Simulation summary

ordered Ga0.5Al0.5N (space group Cm) was studied in PET-MAD-S 1.6 (machine-learned potential), where its E_f equals -1.2 eV atom⁻¹.
Within PET-OMat-S+D3(BJ) (machine-learned potential), YSc2N3 (space group C2/m) is found to have an E_f of -2.0 eV atom⁻¹.